transition-state theory on rev-vdW-DF2//r2SCAN+rVV10 run on amorphous SiO2 with 4.1 OH/nm², reaction O-H* + MoO2Cl2 → O-MoO2Cl* + HCl at a full inhibitor layer of trimethoxy(phenyl)silane (bound by SiPh(OMe)3 + H* → SiC8H11O2* + CH4O; 2.1 per nm²), less one molecule per cell,, at a gas pressure of 10 Pa, in a 1.45 nm² simulation cell (remark: not checked against measurements; one patch of a glass that a learned potential made; the reference layer relaxed to a lower form; the slab has a lower form; with estimated vibrations) finished: activation energy for reaction out of the adsorbed state from the Arrhenius equation at 400 °C = 0.80 eV, log10 of the forward rate constant from the adsorbed state (s⁻¹) at 400 °C = 7.2, log10 kr (reverse reaction, kr in s⁻¹) at 400 °C = 10.9, Arrhenius activation energy for desorption of the gaseous product at 400 °C = 0.31 eV, log10(k_des/s⁻¹) of the gaseous product at 400 °C = 13.1, log10 of the reaction probability per surface collision at 400 °C = -4.7
transition-state theory on optB88-vdW//r2SCAN+rVV10 run on amorphous HfO2 with 6.7 OH/nm², reaction Ru(tmm)(CO)3 → Ru(tmm)(CO)2* + CO (Ru(tmm)(CO)3 = tricarbonyl(trimethylenemethane)ruthenium) at a full inhibitor layer of aniline (bound by aniline + OH* → C6H6N* + H2O; 4.2 per nm²), at a gas pressure of 10 Pa, in a 1.19 nm² simulation cell (remark: not checked against measurements; a surface atom is drawn up, over an unknown barrier; from a constrained structure, not a true saddle; one patch of a glass that a learned potential made; with estimated vibrations) finished: activation energy for reaction out of the adsorbed state from the Arrhenius equation at 250 °C = 3.31 eV, log10 of the forward rate constant from the adsorbed state (s⁻¹) at 250 °C = -18.7, log10 of the reaction probability per surface collision at 250 °C = -31.3